DFT results

r²SCAN gives tetragonal AlRh₂Nb₂Sb (space group I4̄2d) (in the Nb₂Rh₂InSb lattice) an elastic constant C33 of 214.8 GPa, an elastic constant C44 of 73.57 GPa, a Poisson's ratio (Hill average) of 0.291, a longitudinal speed of sound in a polycrystal of 5.477 km/s, a transverse speed of sound in a polycrystal of 2.971 km/s and an elastic Debye temperature of 366.6 K.

GGA-PBEsol predicts that orthorhombic Cu₂Pt₃Ti (space group Cmmm) has an elastic Debye temperature of 345.5 K.

PBEsol+SOC gives fcc Ir (space group Fm3̄m) ([110]–[001] shear strain: +4.5%) a density of states within about 0.2 eV of the Fermi level of 0.939 states/eV per atom, a mean Fermi velocity of 7.242 10⁵ m/s, an energy relative to the unstrained cell of 25.79 meV/atom and a shear stress of 12.85 GPa.

HSE06@PBE predicts that HfGe2Si3N8 (space group Pm) has a calculated smallest direct gap of 3.996 eV.